Calculated properties

1. TiAg2F8 in No. 164: BLYP enthalpy of formation -2.23 eV per atom
2. ordered ScAgHf0.5Zr0.5S4 in No. 12: DFT-PBEsol enthalpy of formation -1.43 eV per atom
3. ErAu4 in No. 87: PET-OMat-S (machine-learned potential) enthalpy of formation -0.62 eV per atom
4. KAgSe in P4/nmm: PBEsol+D3(BJ) (remark: doubtful: it includes the strain energy of another functional's geometry) enthalpy of formation -0.69 eV per atom